{"compound": "L10 PdFe", "method": "PET-OMat-S (machine-learned potential)", "lowest optical phonon frequency at Γ (imaginary shown as negative) [cm⁻¹]": 163.7}
{"compound": "alpha-titanium", "space_group": "P63/mmc, #194", "system": "+2.25% [0001] uniaxial strain", "method": "DFT (PBE)", "lowest optical phonon frequency at Γ (imaginary shown as negative) [cm⁻¹]": 126.9}
{"compound": "BiSbSe3", "space_group": "R3m, #160", "method": "PET-OMAD-S+D3(BJ) (machine-learned potential)", "lowest optical phonon frequency at Γ (imaginary shown as negative) [cm⁻¹]": 52.42}
{"compound": "CuCoS2 (copper cobalt sulfide)", "space_group": "R-3m, #166", "method": "PET-OMat-S (machine-learned potential)", "lowest optical phonon frequency at Γ (imaginary shown as negative) [cm⁻¹]": 29.31}
{"compound": "Cd2HgTe3 (cadmium mercury telluride)", "space_group": "I-4m2, #119", "system": "(001) plane strained biaxially by -0.8%", "method": "Stillinger-Weber (force field)", "lowest optical phonon frequency at Γ (imaginary shown as negative) [cm⁻¹]": 51.85}
{"compound": "TaVCN", "space_group": "Cm", "method": "PET-MAD-S 1.6 (machine-learned potential)", "lowest optical phonon frequency at Γ (imaginary shown as negative) [cm⁻¹]": 213.6}
{"compound": "C11b TaNi2", "system": "(100) plane strained biaxially by +2.25%", "method": "DFT (r2SCAN)", "lowest optical phonon frequency at Γ (imaginary shown as negative) [cm⁻¹]": 169.4}
{"compound": "In4Al2As3Sb3", "space_group": "Cm, #8", "method": "PET-OMat-S (machine-learned potential)", "lowest optical phonon frequency at Γ (imaginary shown as negative) [cm⁻¹]": 27.76}